DFT (LDA) predicts that BiSbSe₃ (Pmn2₁, no. 31) has a calculated minimum vertical band gap of 0.791 eV. DFT-PBEsol gives the BeN₂OSr₃(110) surface (P4/mmm, no. 123) (film thickness 10.6 Å) a calculated minimum vertical band gap of 1.002 eV.